Calculated properties

interstitial O near the interface of amorphous HfO2 on amorphous InGa3Zn2O8, 3.4 Å into the amorphous HfO2 from interface 2, bonded to 2 Hf + 1 O at charge +2, bonded to 3 Hf at charge -2; HSE06 (remark: one site in one model; includes a wider rearrangement of the stack; the defect moves or rebonds away from this site; not converged with the cell's size; its depth differs with its charge; this method missed its lab check); thermodynamic charge-state transition energy (+1/-2) measured from the valence band top of amorphous InGa3Zn2O8 1.51 eV; E_CBM(a-InGa3Zn2O8) − ε(+1/-2) 1.35 eV; thermodynamic charge-state transition energy (+1/-2) measured from the valence band top of amorphous HfO2 1.42 eV; E_CBM(a-HfO2) − ε(+1/-2) 4.13 eV
O-site N near the a-Al2O3/a-InGa3Zn2O8 interface, a-Al2O3 side, 1.2 Å from interface 1, local coordination 2 Al + 1 Ga; HISS (remark: one site in one model; a metastable level in HSE06; not converged with the cell's size; the same calculation in HSE06 missed its lab check); thermodynamic charge-state transition energy (+2/+1) measured from the valence band top of amorphous InGa3Zn2O8 2.04 eV